Compound  Case  Theory  Remark  (+1/-1) charge transition level above the VBM of monolayer MoS2 [eV]
an O dangling bond (backed by two Hf) near the interface of amorphous HfO2 on monolayer MoS2  1.5 Å into the amorphous HfO2 from interface 2  HISS  one site in one model; the same calculation in HSE06 missed its lab check  0.63